Li2MgTiSe4 [I-4] | SevenNet-l3i5 (machine-learned potential) | E_f: -1.17 eV per atom